DFT results

| Compound | Symmetry | System | Functional | Remark | Result |
|---|---|---|---|---|---|
| monoclinic RbH3Cu2S2O10 | C2/m | in the unit cell of KH3Cu2S2O10 | r²SCAN | - | largest spin moment on one atom 0.706 μB |
| tetragonal CoRu3Mo4 | I4/mmm | - | r²SCAN | - | formation energy 0.10 eV/atom |
| TiMo2 | Fd-3m | - | PBEsol | - | volume 16.5 Å³/atom |
| monoclinic CoFe2Cu3 | Pm | - | PBEsol | - | magnetic moment 1.09 μB/atom |
| Fe3Ni2 | P4/mmm | - | PBEsol+DMFT | - | largest lasting moment of a d shell in the paramagnet 2.032 μB; largest instantaneous moment of a d shell 2.482 μB |
| orthorhombic In4Sb3Se | Cmmm | - | PBEsol | - | density of states within about 0.2 eV of the Fermi level 0.500 states/eV per atom |
| tetragonal Bi2NiRuTi2 | I-42d | +0.8% equibiaxial strain in (001) | PET-MAD-S 1.6 (machine-learned potential) | - | volume 19.4 Å³/atom |
| Na2MnF6 | P-31m | spins alternating (11-20) planes | LDA | doubtful: it includes the strain energy of another functional's geometry | energy relative to the ferromagnetic start 0.24 meV per Mn atom |
| orthorhombic Bi2SbSe4 | Imma | - | GFN1-xTB (tight binding) | doubtful: it relaxed to a cell whose proportions differ from the given one's by over 8%; without LO-TO splitting | highest zone-center phonon 194 cm-1 |
| orthorhombic In2CuNaSe4 | Ama2 | - | vdW-DF-C09 | - | formation energy -0.49 eV/atom |
| Nb3Co2PdSi3 | P3m1 | - | SevenNet-l3i5 (machine-learned potential) | without LO-TO splitting | highest zone-center phonon 353 cm-1 |
| rhombohedral InRu4Nb3 | R-3m | -1.5% equibiaxial strain in (0001) | HSE06 | - | theoretical band gap 0.00 eV |
| rhombohedral Cu3Al2 | R-3m | - | PBEsol | - | volume 13.0 Å³/atom |
| trigonal Al2Cr3TaC2 | P3m1 | - | HSE06 | - | formation energy 0.13 eV/atom |
| monoclinic In2CaSiO6 | Cc | under an applied pressure of 6 GPa | r²SCAN | - | volume 12.4 Å³/atom |
| trigonal Mo2HfS8 | P-3m1 | - | rev-vdW-DF2 | - | hole mass (harmonic mean over directions) 0.665 m_e |
| trigonal WPd3SSe4 | P3m1 | - | r²SCAN | - | density of states within about 0.2 eV of the Fermi level 0.543 states/eV per atom |
| tetragonal HfAl2BaO6 | P4/mmm | - | MACE-MPA-0 (machine-learned potential) | - | lowest optical phonon at the zone centre (negative if imaginary) -181.1 cm⁻¹ |
| alpha-AgGaO2 | R-3m | +2.25% biaxial strain in the (0001) plane | r²SCAN | - | hole mass (harmonic mean over directions) 0.972 m_e; energy relative to the unstrained cell 11.39 meV/atom; mean in-plane stress, positive in tension 6.664 GPa |
| rhombohedral Al4In3As4Sb3 | R3m | - | r²SCAN | - | volume 28.0 Å³/atom |
| trigonal InTi3Zr3Hf | P3m1 | - | r²SCAN | - | formation energy -0.04 eV/atom |
| tetragonal WLiNaO4 | I-4 | - | PBEsol+U | - | volume 16.1 Å³/atom |
| VPd6In | P4/mmm | at 2.5 GPa | PBEsol+DMFT | - | largest lasting moment of a d shell in the paramagnet 1.114 μB; largest instantaneous moment of a d shell 2.176 μB; mass enhancement of the quasiparticles 1.907 |
| trigonal In5CuPd4 | P3m1 | +2% biaxial strain parallel to (0001), zero out-of-plane strain | r²SCAN | - | mean distance to the nearest neighbour 2.737 Å; shortest distance from In to its first shell of neighbours 2.728 Å; longest distance from In to its first shell of neighbours 2.801 Å |
| C26H26S2 | P-1 | at 1 GPa | rVV10 | without LO-TO splitting | highest zone-center phonon 3133 cm-1 |
| orthorhombic ordered BaHf0.5Zr0.5F6 | C222 | +1% equibiaxial strain in (100) | M08-SO | - | theoretical band gap 12.28 eV |
| tetragonal PtPbN | P42/mmc | - | HSE06 | - | formation energy 0.42 eV/atom |
| Tl3CdBi | P21/m | - | PBEsol | doubtful | density of states within about 0.2 eV of the Fermi level 0.380 states/eV per atom |
| trigonal Ni2PtCo3 | P3m1 | - | HISS | - | magnetic moment 1.25 μB/atom |
| orthorhombic AuS2Cl | C2221 | uniaxial strain ε = -1% along [100] | rev-vdW-DF2 | - | median energy of the optical transitions 2.195 eV; energy relative to the unstrained cell 0.829 meV/atom; uniaxial stress, positive in tension -1.014 GPa |
| A15 InNb3 | - | +2% equibiaxial strain in (001) | rev-vdW-DF2 | - | density of states within about 0.2 eV of the Fermi level 1.560 states/eV per atom |
| orthorhombic VLaSrO4 | Cmmm | - | MACE-MPA-0 (machine-learned potential) | - | highest zone-centre vibration of the computed cell 687.6 cm⁻¹; energy relative to the I4mm order 13.86 meV/atom |